Computed values

When AlN(10-10), with one OH on each top Al and one H on each top N, after replacing 4.3 OH per nm² by F (simulation cell with a 0.93 nm² cross-section parallel to the surface) is calculated with r²SCAN+rVV10 (remark: from a provisional projection; the starting surface has a lower form), the mean F-Al ICOHP (added F bonded to 1 Al) is -7.63 eV and the mean F-Al bond order ICOBI (added F bonded to 1 Al) is 0.61.
When structurally rearranged fluorine-bearing amorphous Al2O3 with 1.8 oxygen atoms per square nanometer each replaced by 2 F (simulation cell with a 1.11 nm² cross-section parallel to the surface) is calculated with r²SCAN+rVV10 (remark: a rebuilt layer, which a real surface needn't reach; from a provisional projection; one patch of a glass that a learned potential made), the mean F-Al ICOHP (added F bonded to 1 Al) is -7.15 eV and the mean F-Al bond order ICOBI (added F bonded to 1 Al) is 0.58.
When F-covered Al(111) at a coverage of 1.2 F atoms/nm², starting from the clean surface (simulation cell with a 0.83 nm² cross-section parallel to the surface) is calculated with r²SCAN+rVV10 (remark: from a provisional projection), the mean F-Al ICOHP (added F bonded to 1 Al) is -6.81 eV and the mean F-Al bond order ICOBI (added F bonded to 1 Al) is 0.56.